addition reaction MoOCl$_{4}$ + SiH$_{4}$ → MoH(SiH$_{3}$O)Cl$_{4}$ in the gas phase | PW6B95-D3(BJ)//ωB97X-D3(BJ) (remark: not checked against measurements; a species has a lower, rearranged form) | 298 K reaction enthalpy: -0.5 kJ/mol
gas-phase ligand-exchange reaction BCl$_{3}$ + Al(C$_{2}$H$_{5}$)$_{3}$ → BCl$_{2}$CH$_{2}$CH$_{3}$ + Al(C$_{2}$H$_{5}$)$_{2}$Cl | PBE0-D3(BJ)//ωB97X-D3(BJ) (remark: not checked against measurements) | 298 K reaction enthalpy: -124.8 kJ/mol
gas-phase ligand-exchange reaction TaCl$_{5}$ + AlI$_{3}$ → TaCl$_{4}$I + AlClI$_{2}$ | PW6B95-D3(BJ)//ωB97X-D3(BJ) (remark: not checked against measurements) | 298 K reaction enthalpy: 2.4 kJ/mol
gas-phase reaction SiI2 → SiI + I | r²SCAN-D4//PBE0-D3(BJ) | ΔH_298K of reaction: 270.0 kJ/mol
the gas-phase reaction MoO2Br2 + SiH(OSiH3)3 → MoH(O)2Br + SiBr(OSiH3)3, second reactant: a molecular model of a hydride; surface modeled: silica | PW6B95-D3(BJ)//ωB97X-D3(BJ) (remark: not checked against measurements) | 298 K reaction enthalpy: 41.6 kJ/mol
gas-phase reaction AlH(CH3)F → Al(CH3)F + H | r²SCAN-D4//PBE0-D3(BJ) (remark: not checked against measurements) | ΔH_298K of reaction: 337.9 kJ/mol
gas-phase reaction SbH2(OEt) → SbH2(OH) + C2H4 | ωB97M(2)//PBE0-D3(BJ) (remark: not checked against measurements) | ΔH_298K for the reaction: 65.4 kJ/mol
the gas-phase reaction TiCp2Cl2 + SiH4 → TiCp2HCl + SiH3Cl | ωB97M-V//PBE0-D3(BJ) (remark: not checked against measurements) | ΔH_298K for the reaction: 22.1 kJ/mol | Δ$_{r}$G (298 K, 1 bar): 15 kJ/mol | Δ$_{r}$G (500 K, 1 bar): 10 kJ/mol | Δ$_{r}$G (700 K, 1 bar): 5 kJ/mol
gas-phase reaction Al(C2H5)I2 → Al(C2H5)I + I | RPBE//PBE0-D3(BJ) (remark: not checked against measurements) | ΔH_298K of reaction: 300.2 kJ/mol
gas-phase reaction Ta(NEtMe)5 + NH3 → Ta(NH2)(NEtMe)4 + HNEtMe | ωB97M(2)//PBE0-D3(BJ) (remark: not checked against measurements) | ΔH_298K for the reaction: -0.6 kJ/mol
the gas-phase oxidative addition RhCl(CO)2 + SiH2Cl2 → RhH(SiHCl2)Cl(CO)2 | PBE0-D3(BJ)//ωB97X-D3(BJ) (remark: the same calculation in ωB97M-V missed its lab check on transition metals' reaction enthalpies) | 298 K reaction enthalpy: -89.8 kJ/mol
gas-phase conversion of Al(C$_{2}$H$_{5}$)$_{3}$ to Al(C$_{2}$H$_{5}$)$_{2}$(CH$_{3}$O) via protonolysis by CH$_{3}$OH with release of C$_{2}$H$_{6}$ | ωB97M-V//ωB97X-D3(BJ) | 298 K reaction enthalpy: -152.7 kJ/mol | ΔG of reaction at 100 °C and 1 bar: -150.1 kJ/mol | ΔG of reaction at 200 °C and 1 bar: -149.3 kJ/mol | ΔG of reaction at 300 °C and 1 bar: -148.3 kJ/mol | ΔG of reaction at 400 °C and 1 bar: -147.3 kJ/mol
gas-phase reaction Ni(dmap)2 → Ni(dmap) + dmap, dmap: 1-dimethylamino-2-propoxide | r²SCAN-D4//PBE0-D3(BJ) (remark: not checked against measurements; a ground state's spin is unsure) | ΔH_298K of reaction: 432.1 kJ/mol
the gas-phase reaction Al(iPr-amd)(C2H5)2 → Al(C2H5)2 + iPr-amd, iPr-amd: N,N'-diisopropylacetamidinate | ωB97M-V//PBE0-D3(BJ) (remark: not checked against measurements) | ΔH_298K of reaction: 523.2 kJ/mol
gas-phase reaction SnMe3(nBu) → SnHMe3 + C4H8, C4H8: 1-butene | CCSD(T)//PBE0-D3(BJ) (remark: not checked against measurements) | ΔH_298K for the reaction: 100.4 kJ/mol
the gas-phase reaction TiBr4 + NH3 → TiBr3(NH2) + HBr | ωB97M-V//PBE0-D3(BJ) (remark: not checked against measurements) | ΔH_298K for the reaction: 54.9 kJ/mol | Δ$_{r}$G (298 K, 1 bar): 45 kJ/mol | Δ$_{r}$G (500 K, 1 bar): 38 kJ/mol | Δ$_{r}$G (700 K, 1 bar): 29 kJ/mol